Calculated properties

1. TiVO3 [R3c], neutral Ti-on-V antisite, 40-atom cell: DFT-LDA net spin moment of the cell 1 μB, largest spin moment on one atom 1.101 μB
2. Bi2Si3O9 [No. 176], Hf_Bi, 1/4 substitution: HSE06@PBE (remark: doubtful) net spin moment of the cell 1 μB
3. ordered YSc1.5Al0.5N3 [No. 156], Ba_Y (site 2 of 2), Ba doping level: 25%: GGA-PBE (remark: doubtful) net spin moment of the cell 0.000 μB, largest spin moment on one atom 0.000 μB
4. B4 magnesium sulphide, V_Mg^0, 36-site supercell: r2SCAN meta-GGA net spin moment of the cell 2 μB, largest spin moment on one atom 0.296 μB